- CrTi2N3 [P4/nmm]: r2SCAN shear modulus G 193 GPa, Young's modulus 472 GPa
- SrTh5Sb3 [Pm]: r²SCAN+rVV10 shear modulus G 27 GPa, Young's modulus 72 GPa
- CaFe3O(PO4)3 [P2_1/m]: r²SCAN+U shear modulus G 49 GPa, Young's modulus 126 GPa
- SrCa3Se2S2 [I4/mmm]: r²SCAN+rVV10 shear modulus G 38 GPa, Young's modulus 93 GPa
- NbO2Br [Pnma]: r²SCAN+D4 shear modulus G 22 GPa, Young's modulus 55 GPa
- Ir6Pt2B8I [C2/m]: r2SCAN shear modulus G 33 GPa, Young's modulus 81 GPa
- Cu27Se16 [Pmm2]: r2SCAN shear modulus G 21 GPa, Young's modulus 59 GPa
- Zn2OH(OH) [Cmc21]: r2SCAN shear modulus G 15 GPa, Young's modulus 40 GPa